Computed values

* aluminium nitride (AlN), substitutional Sb impurity at the N site (SbN), charge 0, atom: N with 5 Al at 1.93 to 2.40 Å, 4.8 Å from the defect: PBEsol ΔSCF on r²SCAN geometries (remark: such values missed their lab check) core-level N 1s binding-energy shift (relative to the perfect crystal) 0.42 eV
* one W atom on defect-free freestanding single-layer 1H-WSe2, at the transition state for passing through: r²SCAN+rVV10 deformation energy of the sheet 2.94 eV
* CH3CH* dissociation to CH2CH* + H* at the (111) surface of copper: harmonic transition-state theory on optB88-vdW//rev-vdW-DF2 (remark: the same calculation in rev-vdW-DF2 missed its lab check on barriers) log10 of the forward rate constant in s⁻¹ (200 °C) 4.4, log10 of the forward rate constant in s⁻¹ (300 °C) 5.8, log10 of the forward rate constant in s⁻¹ (400 °C) 6.8, log10 of the backward rate constant in s⁻¹ (300 °C, per site at unit coverages) 6.6
* amorphous InGaZnO4 of low density (4.75 g/cm³), In atom (bonded to 4 O; 3.15 Å from the defect) at an O vacancy holding one H (charge -1; as H on metal; the missing O was bonded to 1 In, 1 Ga and 2 Zn; nearest metals Zn at 1.7 Å, Ga at 2.0 Å, Zn at 2.3 Å, In at 2.5 Å and Zn at 3.2 Å): DFT (r2SCAN) (remark: not checked against measurements; a learned potential made the glass; it may ionize in a larger cell; metals trap two of the electrons, and in HSE06 such forms are almost never as stable as charge +1; without the cell's charged background, about 0.2 eV higher per unit of positive charge; with the core hole its sign may differ) initial-state In 1s binding-energy shift (relative to its element's mean in the defect-free film) 0.23 eV, initial-state In 1s binding-energy shift (relative to the same atom without the defect) -0.25 eV